According to DFT-LDA, the B3AlN4 (11-20) surface (P3m1) (film 6.7 angstroms in thickness) has an ionization energy of 5.67 eV. At the DFT-LDA level, a (10-10) film of MgO (about 14 Å thick, with Cd for the outermost Mg) shows an ionization energy of 5.83 eV. At the PBE+D3 level, the CuPt-ordered Ga2PAs (11-20) surface (R3m) (film 6.0 angstroms in thickness) shows an ionization energy of 5.25 eV. At the GGA-PBE level, the α-cristobalite-like CO2 (001) surface (film 12.7 angstroms in thickness) shows an ionization energy of 9.15 eV. At the GGA-PBEsol level, the TiGeO4 (010) surface (Cmmm) (film 13.0 angstroms in thickness) shows an ionization energy of 7.81 eV. At the GGA-PBE level, the YScInN3 (110) surface (I4mm) (film 7.0 angstroms in thickness) shows an ionization energy of 3.70 eV. According to HSE06@PBE, the MgSiO3 (100) surface (C2/m) (film 10.3 angstroms in thickness) has an ionization energy of 7.91 eV. According to HSE, a nanosheet of BiSbSe2Te (R-3m) (3-layer) (remark: doubtful) has an ionization energy of 5.57 eV.